Computed values

| Compound | Symmetry | System | experiment | Functional | CBM effective mass [mₑ] |
|---|---|---|---|---|---|
| Ga4PAs3 | P3m1, no. 156 | at 6 GPa | GaP0.25As0.75 (alloy, F-43m): electron mass 0.15 m_e (5.7e+18 carriers per cm³, 300 K, n-type, reflectivity and Faraday rotation) | PBE | 0.15 |